HSE06 hybrid DFT run on wurtzite AlN, titanium atom occupying an aluminum lattice site adjacent to a calcium atom occupying an aluminum lattice site, charge -1, spin 1/2, about Cs symmetry, nucleus: Al with 4 N at 1.83 to 1.90 Å, 3.1 Å from the atom with the most spin, mean of 2 alike (remark: the isotropic part lacks core polarization) finished: principal ²⁷Al hyperfine value (smallest in size) = 14.3 MHz, principal ²⁷Al hyperfine value (middle in size) = 14.9 MHz, principal ²⁷Al hyperfine value (largest in size) = 17.2 MHz